Q: What does HISS give for missing O atom near the interface of a HfSiO4 film on Si(001) (7.1 Å into the amorphous HfSiO4 from interface 1, the upper (001) face of Si against HfSiO4, at a site bonded to 2 Hf + 1 Si) (remark: one site in one model; a nearby site is lower; a lower state of another sort isn't counted; not converged with the cell's size; a lower structure may be missing; the same calculation in HSE06 missed its lab check)?
A: The energy of the +2/0 charge transition level above the valence-band maximum of silicon is 1.25 eV.